the transition state of the gas-phase protolysis RhF6 + CH3C(O)OH → Rh(CH3C(O)O)F5 + HF, quartet path; ωB97X-D3(BJ); breaking rhodium–fluorine bond distance: 2.74 Å; order of the breaking rhodium-fluorine bond from Mayer analysis: 0.15; breaking hydrogen–oxygen bond distance: 1.70 Å; order of the breaking hydrogen-oxygen bond from Mayer analysis: 0.06; d(Rh–O) of the forming bond: 2.75 Å; Mayer bond order of the forming Rh-O bond: 0.11